Simulation summary

At the r2SCAN meta-GGA level, a Ga atom (bonded to 4 O; 3.39 Å from the defect) at an O vacancy holding one H (charge -1; as H on metal; the missing O was bonded to 1 Ga and 2 Zn; nearest metals Ga at 1.7 Å, Zn at 1.9 Å, Zn at 2.1 Å, Ga at 3.2 Å and Ga at 3.6 Å) in InGaZnO4 (amorphous) (remark: not checked against measurements; a learned potential made the glass; it may ionize in a larger cell; metals trap two of the electrons, and in HSE06 such forms are almost never as stable as charge +1; without the cell's charged background, about 0.2 eV higher per unit of positive charge; with the core hole its sign may differ) shows an initial-state Ga 1s binding-energy shift (relative to its element's mean in the defect-free film) of -0.33 eV and an initial-state Ga 1s binding-energy shift (relative to the same atom without the defect) of -0.13 eV.